DFT results

With ωB97M-V//ωB97X-D3(BJ), we obtain for gaseous BF(OH) (name: fluoro(hydroxo)boron) a B(2s) character of the hole left by vertical ionisation of 42 %, a B(2p) character of the hole left by vertical ionisation of 28 %, an O(2p) character of the hole left by vertical ionisation of 12 %, a F(2p) character of the hole left by vertical ionisation of 8 %, a residual weight of the vertically ionized orbital after projecting out the occupied free-atom shells of 10 % and an rms radius of the orbital vacated by ionization without geometry relaxation of 1.4 angstrom.